Formula  System  Functional  Remark  BE(W 4f7/2) relative to the Fermi edge with single-line experimental calibration [eV]  ΔEB(W 4f7/2) relative to the substrate line [eV]
W(110)-(2×1)-O (θ = 1/2, 3-fold hollow sites)  surface W atom (bonded to H, O and 10 W; 1.2 Å below the adsorbate-free surface's top heavy atom) beside the adsorbed product of the step H2S → SH* + H* (H2S dissociates at a bond to H), coverage 0.88 per nm²  RPBE ΔSCF on r2SCAN+rVV10 geometries  its lab check passed, but had no case like this; the product may have lower forms  31.55  0.15